First-principles data

a-SiO2 (4.1 OH/nm²), reaction MoF6 → MoF5* + F* at a full inhibitor layer of ethanol (bound by EtOH + OH* → C2H5O* + H2O; 3.4 per nm²), 1.45 nm² cell, gas at 10 Pa | transition-state theory on HSE06-D3(BJ)//r2SCAN+rVV10 (remark: not checked against measurements; one patch of a glass that a learned potential made; the slab has a lower form; with estimated vibrations) | base-10 logarithm of the unimolecular rate constant from the adsorbed state in s⁻¹ at 400 °C 4.6